crystal, space group, case, method, defect formation energy [eV]
CuBaN, No. 131, "neutral missing Cu atom, 24 atoms per supercell, pure elements as reference", r2SCAN+D3(BJ)-ATM+SOC, 1.08